{"compound": "the gas-phase reaction Ru(C2H5)Cp(CO) + cyclo[NHSiH2NHSiH2] → RuH(cyclo[NSiH2NHSiH2])(C2H5)Cp(CO)", "system": "second reactant: a molecular model of a silazane ring of two Si; surface modeled: silicon nitride", "method": "ωB97M-V//ωB97X-D3(BJ)", "remark": "not checked against measurements; a structure keeps a stray imaginary mode; a species has a lower, rearranged form", "heat of reaction ΔH at 298 K [kJ/mol]": 51.0, "free enthalpy of reaction ΔrG at 100 °C and 1 bar [kJ/mol]": 119.6, "free enthalpy of reaction ΔrG at 200 °C and 1 bar [kJ/mol]": 138.7, "free enthalpy of reaction ΔrG at 300 °C and 1 bar [kJ/mol]": 157.9, "free enthalpy of reaction ΔrG at 400 °C and 1 bar [kJ/mol]": 176.9}
{"compound": "gas-phase reaction Si(OCH3)3(CH2CH2CH3) + Si(O)(OSiH3)3 → Si(OCH3)3(CHCH2CH3) + Si(OH)(OSiH3)3", "system": "second reactant: a molecular model of a non-bridging oxygen, which is an Si-O radical; surface modeled: silica", "method": "PW6B95-D3(BJ)//ωB97X-D3(BJ)", "remark": "not checked against measurements", "heat of reaction ΔH at 298 K [kJ/mol]": -98.0}
{"compound": "gas-phase reaction Rh(Me-amd)(CO)2 → Rh(Me-amd)(CO) + CO", "system": "Me-amd: N,N'-dimethylacetamidinate", "method": "ωB97M-V//PBE0-D3(BJ)", "remark": "not checked against measurements", "ΔH_rxn at 298 K [kJ/mol]": 198.1}
{"compound": "gas-phase reaction Zr(nPr)Cl3 → ZrHCl3 + propene", "method": "r2SCAN-D4//PBE0-D3(BJ)", "remark": "not checked against measurements", "heat of reaction at 298 K (ΔH, negative if exothermic) [kJ/mol]": 138.2}
{"compound": "the gas-phase reaction HfCp2Cl2 → HfCp2Cl + Cl", "method": "rev-vdW-DF2//PBE0-D3(BJ)", "remark": "not checked against measurements", "ΔH_rxn at 298 K [kJ/mol]": 445.4}
{"compound": "gas-phase reaction AlEt2Cl + H2O → AlEtCl(OH) + C2H6", "method": "ωB97M-V//PBE0-D3(BJ)", "remark": "not checked against measurements", "heat of reaction at 298 K (ΔH, negative if exothermic) [kJ/mol]": -144.7, "ΔG_rxn at 298 K and 1 bar [kJ/mol]": -145, "ΔG_rxn at 500 K and 1 bar [kJ/mol]": -146, "ΔG_rxn at 700 K and 1 bar [kJ/mol]": -147}
{"compound": "gas-phase reaction BH2(NHMe) → BH3 + HN=CH2", "method": "CCSD(T)//PBE0-D3(BJ)", "remark": "not checked against measurements", "heat of reaction at 298 K (ΔH, negative if exothermic) [kJ/mol]": 260.6}
{"compound": "the gas-phase reaction Al(Me-amd)(CH3)2 → Al(Me-amd) + C2H6", "system": "Me-amd: N,N'-dimethylacetamidinate", "method": "optB88-vdW//PBE0-D3(BJ)", "remark": "not checked against measurements", "ΔH_rxn at 298 K [kJ/mol]": 171.2}